Simulation summary

With r2SCAN, we obtain for the hcp Ru (21-31) twin grain boundary with Co solute atoms (1.07 solute atoms per nm²) (remark: this method missed its lab check) a segregation energy from its most stable site in bulk Ru (negative if bound) (most stable site) of -0.51 eV.